formula & space group & system & theory & softest optical mode frequency at q = 0 (negative if unstable) [1/cm] \\
\hline
Al4NP2As & Cm & - & r2SCAN & 103.0 \\
Sn3Pb5O12 & P1 & -0.5% biaxial strain in the (001) plane & r2SCAN & 45.37 \\